With ωB97X-D3(BJ), we obtain for the reactant complex of the gas-phase protolysis Sc(acac)3 + CH3OH → Sc(CH3O)(acac)2 + Hacac (singlet; Hacac: acetylacetone (enol), acac: acetylacetonate) a scandium–oxygen distance for the bond that the reaction cleaves of 2.08 Å, a scandium-oxygen bond order from Mayer analysis for the bond that the reaction breaks of 0.82, a hydrogen–oxygen distance for the bond that the reaction cleaves of 0.97 Å, a hydrogen-oxygen bond order from Mayer analysis for the bond that the reaction breaks of 0.94, a Sc–O distance (bond formed in the reaction) of 4.14 Å and a Sc-O Mayer bond order (bond formed by the reaction) of 0.00.
With transition-state theory on r2SCAN+rVV10, we obtain for the reaction O-AlMeCl* + N2O → O-AlCl(OMe)* + N2 (oxidant's insertion; following O-H* + AlMe2Cl → O-AlMeCl* + CH4; the grafted Al is bonded to one O and two OH of the surface) on hydroxylated α-Al2O3(0001) slab carrying 15.3 bridging OH groups per square nanometre (1.37 nm² cell) (remark: not checked against measurements) a common logarithm of the reaction rate in s⁻¹ per open site under 1 Torr of reactant gas at 100 °C of -14.5, a common logarithm of the reaction rate in s⁻¹ per open site under 1 Torr of reactant gas at 200 °C of -11.0, a common logarithm of the reaction rate in s⁻¹ per open site under 1 Torr of reactant gas at 300 °C of -8.7, a common logarithm of the reaction rate in s⁻¹ per open site under 1 Torr of reactant gas at 400 °C of -7.1, a lg(k/s⁻¹) for passage over the barrier from the adsorbed state at 100 °C of -9.5 and a lg(k/s⁻¹) for passage over the barrier from the adsorbed state at 200 °C of -5.0.
Calculations on the sulfur-silicon pair (S(As)–Si(As)) in GaAs (charge 0) with DFT-r2SCAN yield an average partial charge from Bader analysis of 4 arsenic atoms 5.3 Å away from the defect center of -0.67 e and a QTAIM charge of a single As atom 6.0 Å away from the defect centre of -0.67 e.
Calculations on SiH2CH3 adsorbed on Si-terminated IrSi(011) (axes b < a < c) precovered with 19.1 Ir per nm² (1.57 nm² cell) with rev-vdW-DF2 (remark: this method missed its lab check on clean surfaces; an adsorbed state may be short-lived) yield a formation energy (gas-phase references: CH4, SiH4, H2) of -1.28 eV and a change in adsorption energy relative to the clean surface (positive = weaker binding) of 0.05 eV.
Calculations on the surface reaction of acac ligands with adsorbed CH3CH2OH to adsorbed Hacac and CH3CH2O on Cu(111) (Hacac: acetylacetone (enol), acac: acetylacetonate) with harmonic transition-state theory on optB88-vdW//rev-vdW-DF2 (remark: the same calculation in rev-vdW-DF2 missed its lab check on barriers) yield a log10(k_rev/s⁻¹) at 300 °C, per site at unit coverages of 10.4.
Calculations on a Si atom (bonded to 3 O at 1.61 to 1.64 Å and 1 Si at 2.41 Å; 1.2 Å from the defect's centre; 3.3 Å into the amorphous SiO2 from the interface) at an O vacancy (charge 0; 2.7 Å into the amorphous SiO2 from the interface) in a stack of SiO2 on the (001) surface of Si0.5Ge0.5 constrained in plane to the silicon lattice with r2SCAN ΔSCF on HSE06 geometries (remark: atoms' shifts narrowly missed their lab check; one small model of the interface; the alloy is an ordered stand-in; the frozen core made Si's shifts 12% too large in test molecules; includes this model's interface dipole) yield a Si 2p core-level shift relative to the mean binding energy inside defect-free Si0.5Ge0.5 of 3.17 eV.
With r2SCAN+rVV10, we obtain for Zr adatom on free-standing single-layer hexagonal BN with an SW defect (where it lands from above) (remark: this method missed its lab check; the atom heals the defect) a height relative to the layer mid-plane (negative below) of 1.84 Å.
With HSE06 on r2SCAN geometries, we obtain for an O atom (bonded to 1 In, 1 Ga and 1 Zn; 2.79 Å from the defect) at an O vacancy with one H 2.2 Å away (charge -1; as H on metal; the missing O was bonded to 1 Ga and 2 Zn; the metals nearest to the vacant site are Zn at 1.6 Å, Ga at 1.7 Å, Zn at 1.7 Å, Zn at 2.7 Å and Zn at 3.3 Å) in InGaZnO4 with an amorphous structure (remark: such values missed their lab check; a learned potential made the glass; it may ionize in a larger cell; metals trap two of the electrons, and in HSE06 such forms are almost never as stable as charge +1) a C_Q(¹⁷O) of 4.00 MHz.
Calculations on the lanthanum-niobium pair (La(Hf)–Nb(Hf)) in monoclinic HfO2 (charge +2, spin 1, about C1 symmetry, nucleus: Nb with 7 O at 1.87 to 2.27 Å, part of the defect, 7.77 Å from the atom with the most spin) with DD-PBE0 on HSE06 geometries yield a Voronoi atomic spin population ρ of 0.000 electrons.
Calculations on a vanadium atom occupying a zirconium lattice site in monoclinic ZrO2 (P21/c) (charge 0, spin 1/2, about C1 symmetry, nucleus: V with 6 O at 1.76 to 2.35 Å, part of the defect and with the most spin) with PBEsol on HSE06 geometries (remark: transition-metal guests' couplings missed their lab check; the orbital term is left out, and may be large) yield an A_iso(⁵¹V) of -114 MHz and a ⁵¹V anisotropic hyperfine coupling constant b (A_∥ = A_iso + 2b) of -99.0 MHz.
Calculations on an O vacancy near the interface of Al2SiO5 on GaN(0001) (3.7 Å into the amorphous Al2SiO5 from interface 2, the N face, (000-1), of GaN against Al2SiO5, at a site bonded to 1 Al + 1 Si) with DFT-HSE06 (remark: one site in one model; one charge is only metastable; includes a wider rearrangement of the stack; not converged with the cell's size; a lower structure may be missing; this method missed its lab check; includes rebonding) yield an ε_vert(+1→+2) − E_VBM(GaN) of 0.12 eV, a reorganization energy in the final charge state, q = +1 → +2 of 3.52 eV and a configuration-coordinate difference ΔQ between the +2 and +1 charge states of 11.6 amu^½ Å.
With r2SCAN with HSE06 band edges, we obtain for interstitial Co in MgAl2O4 spinel (Fd-3m) (in the growth that favours it most, with chemical potentials relative to the elements of 0 eV for Co) (remark: a lower state may be missing; the defect may not keep this charge in a larger cell; an unsure finite-size correction; not checked against measurements) a charge-state +5 formation energy (E_F at the VB maximum) of -3.66 eV.